Computed values

## Ti5Sn2B8 [P-3m1]
DFT-r2SCAN results
magnetization M: 0.0 Bohr magnetons per atom

## HgScIO6 [P312]
r2SCAN+rVV10 results
magnetization M: 0.0 Bohr magnetons per atom

## In3AlAs4 [#38]
DFT-HSE06 results
magnetization M: 0.0 Bohr magnetons per atom

## Nb3Cd [#12]
DFT-r2SCAN results
magnetization M: 0.0 Bohr magnetons per atom

## Ni3Pt7 [#12]
DFT-r2SCAN results
magnetization M: 0.5 Bohr magnetons per atom

## BiGaO3 [#161]
DFT-r2SCAN results
magnetization M: 0.0 Bohr magnetons per atom

## Ga2Nb11O18 [#2]
DFT-r2SCAN results
magnetization M: 0.0 Bohr magnetons per atom

## Ba3AgCdS3F3 [#25]
DFT-r2SCAN results
magnetization M: 0.0 Bohr magnetons per atom